At the GFN1-xTB (tight binding) level, InGaAlP3 in P3m1 shows a VRH shear modulus G of 32.91 GPa, an aggregate Young's modulus Y (VRH) of 85.47 GPa, a C11 of 118.0 GPa, a C12 of 47.51 GPa, a C13 of 42.83 GPa and a C33 of 134.4 GPa.

According to Buckingham (force field), cubic titanium(IV) oxide in Fm-3m, no. 225 has a VRH shear modulus G of 121.6 GPa, an aggregate Young's modulus Y (VRH) of 317.1 GPa, a relative total energy (C2/m phase taken as zero) of 39.36 meV per atom and a Poisson's ratio νH in the Hill approximation of 0.304. Experimentally, TiO2 (phase not stated) has a Young's modulus of 280 GPa (typical, dense ceramic). Experimentally, TiO2 (rutile, P42/mnm) has a shear modulus of 108.1 GPa and a Poisson's ratio of 0.281 (single crystal, 298 K, Hill average from single-crystal constants, Brillouin scattering).

According to PBE, H2NaO2Rb in Pm, no. 6 has a VRH shear modulus G of 5.71 GPa and an aggregate Young's modulus Y (VRH) of 14.88 GPa.

According to PBE, Ba3ZrSn2O9 in P-3m1 has a VRH shear modulus G of 88.33 GPa, an aggregate Young's modulus Y (VRH) of 219.0 GPa, a C11 of 257.6 GPa, a C12 of 81.32 GPa and a C13 of 82.18 GPa.

At the SevenNet-l3i5 (machine-learned potential) level, HfN2W in P-3m1, no. 164 shows a VRH shear modulus G of 98.04 GPa, an aggregate Young's modulus Y (VRH) of 267.2 GPa, a C11 of 443.1 GPa, a C12 of 257.8 GPa, a C13 of 226.8 GPa and a C33 of 633.2 GPa.

At the MACE-MPA-0 (machine-learned potential) level, O2SSr3 in P-3m1, no. 164 shows a VRH shear modulus G of 38.55 GPa, an aggregate Young's modulus Y (VRH) of 96.57 GPa, a C11 of 113.0 GPa, a C12 of 42.48 GPa, a C13 of 39.58 GPa and a C33 of 116.4 GPa.

According to r2SCAN, cubic tripotassium bismuthide has a VRH shear modulus G of 7.90 GPa, an aggregate Young's modulus Y (VRH) of 19.94 GPa, a C11 of 17.72 GPa, a C12 of 12.15 GPa and a C44 of 15.36 GPa.

At the PET-OMat-S (machine-learned potential) level, AlB4N4P in R3m, no. 160 shows a VRH shear modulus G of 165.5 GPa, an aggregate Young's modulus Y (VRH) of 405.6 GPa, a C11 of 440.2 GPa, a C12 of 134.8 GPa, a C13 of 109.1 GPa and a C33 of 653.4 GPa.